| Crystal | Space group | Theory | Remark | ΔE_mix vs. P4mm TiRu2NiAl2 and P4mm TiRu2NiSi2 [meV/atom] |
|---|---|---|---|---|
| Ti2Ru4Ni2Al3Si | I4mm | BEEF-vdW | doubtful: it includes the strain energy of another functional's geometry | -19.00 |